Simulation summary

According to SCAN, a Cl_Br center (site 2 of 2) in tetragonal Cs2TaSBr5 (I4mm) (1/20 substitution) (remark: doubtful: it includes the strain energy of another functional's geometry) has a substitution energy of -0.43 eV.

At the r²SCAN+SOC level, an Al_Hf center in monoclinic HfSi2 (C2/c) (1/10 substitution) (remark: doubtful: it includes the strain energy of another functional's geometry) shows a substitution energy of 3.77 eV.

At the r²SCAN+D4 level, a Cl_F center in cubic CsSrF3 (Pm-3m) (1/21 substitution) (remark: doubtful: it includes the strain energy of another functional's geometry) shows a substitution energy of 1.93 eV.

According to PBEsol, a vanadium-for-molybdenum substitution in A15 Mo3Ge (Pm-3n) (1/24 substitution) has a substitution energy of -0.59 eV.

At the rVV10 level, a Pb_V center (6-fold site) in tetragonal V3B2 (P4/mbm) (1/18 substitution) (remark: doubtful: it includes the strain energy of another functional's geometry) shows a substitution energy of 7.17 eV.

At the PBEsol level, Pd substituting for Hg in stannite Cu2HgGeS4 (I-42m) (1 in 4) shows a substitution energy of 0.30 eV.

At the PBEsol level, a Si_As center in monoclinic La4SnAsS2 (P2/m) (1/4 substitution) shows a substitution energy of 2.01 eV.

According to PBEsol, a C_Si center in B20 NiSi (P213) (1/16 substitution) has a substitution energy of 3.82 eV.

At the BEEF-vdW level, a Cu_Ni center (next to 1 La, 4 Ni, 3 Sn and 3 Y) in hexagonal LaYNi4Sn2 (P-6m2) (1/16 substitution) (remark: doubtful: it includes the strain energy of another functional's geometry) shows a substitution energy of 0.22 eV.

At the r²SCAN level, Ta substituting for Hf in Hf2NbMo3 (R-3m) (1 in 8) shows a substitution energy of 0.37 eV.

According to MACE-MPA-0 (machine-learned potential), a Cl_As center in wurtzite GaAs (P63mc) (1/24 substitution) has a substitution energy of 0.12 eV.

According to PET-OMAD-S (machine-learned potential), a Na_Ca center (next to 8 In, 3 Pt and 2 Sn) in monoclinic Ca2Pt2In3Sn (Cm) (1/8 substitution) has a substitution energy of 1.25 eV.